First-principles data

compound; space group; system; theory; result
hexagonal CoRh; No. 187; -; SevenNet-0 (machine-learned potential); min. optical phonon freq. at Γ (imag. as negative) 110.5 cm-1
α-germanium telluride; -; -2.4% biaxial strain in the (10-10) plane, other dimensions held; PET-OMAD-S (machine-learned potential); min. optical phonon freq. at Γ (imag. as negative) 48.79 cm-1
trigonal Mo2CuCo; No. 156; -; MACE-MPA-0 (machine-learned potential); min. optical phonon freq. at Γ (imag. as negative) 12.83 cm-1
Mg2AsI; R3m; -; PBE; min. optical phonon freq. at Γ (imag. as negative) 41.90 cm-1
trigonal ScInCS; No. 156; -; PBE+D3(BJ); min. optical phonon freq. at Γ (imag. as negative) 76.96 cm-1
orthorhombic FePtNi; No. 44; -; EAM (force field); min. optical phonon freq. at Γ (imag. as negative) 110.1 cm-1
trigonal Ga5AlP5Sb; No. 156; -; PBEsol; min. optical phonon freq. at Γ (imag. as negative) 35.82 cm-1
orthorhombic TaVN2; No. 25; -; PBE; min. optical phonon freq. at Γ (imag. as negative) 235.7 cm-1
tetragonal AgAu2N; No. 123; +1% biaxial strain in the (001) plane, other dimensions held; PET-OMat-S (machine-learned potential); min. optical phonon freq. at Γ (imag. as negative) 24.88 cm-1
rhombohedral BeZnS2; No. 160; -; r2SCAN; "min. optical phonon freq. at Γ (imag. as negative) 115.3 cm-1; one-third of the trace of the high-frequency dielectric tensor 5.185; long-wavelength refractive index n∞ averaged over polarisation directions 2.277; birefringence Δn (ne − no) 0.029"
HfSnO4; Cmmm; -1% uniaxial strain along [001]; PBE; min. optical phonon freq. at Γ (imag. as negative) 118.5 cm-1
Ni2PAs; P-6m2; -; LDA; min. optical phonon freq. at Γ (imag. as negative) 116.6 cm-1